Computed values

- hydroxylated m-HfO2(001) (7.6 bridging OH nm⁻²), etch step *Hf + *OH + HF(g) + HF(g) → *Hf-F + HF(g) + H2O(g) (HF turning OH into H2O, with a second HF as the proton's relay), periodic surface cell, 1.06 nm² in area: RPBE//r2SCAN+rVV10 (remark: not checked against measurements; a better way to the gas may need less) E_des of both gaseous products 0.73 eV
- α-SiO2 (cristobalite) (101) functionalized with 4.9 NH2 groups per nm², etch step (*O)SiF3 + HF(g) + H2O(g) → *OH + H2O(g) + SiF4(g) (HF breaking the last Si-O back bond, with H2O as the proton's relay; once the site has reacted with 2 HF), simulation box with 1.63 nm² in-plane area: HSE06-D3(BJ)//r2SCAN+rVV10 with a CCSD(T) cluster correction (remark: not checked against measurements; a better way to the gas may need less; the surface is metastable, as it has a lower form) energy required to desorb both gaseous products 0.81 eV
- AlN(10-10), with one NH2 on each top Al and one H on each top N, etch step *Al + *NH2 + HF(g) + NH3(g) → *Al-F + NH3(g) + NH3(g) (HF turning NH2 into NH3, with NH3 as the proton's relay), 0.93 nm² cell: rev-vdW-DF2//r2SCAN+rVV10 (remark: not checked against measurements; includes a rearrangement after desorption) energy required to desorb both gaseous products -0.04 eV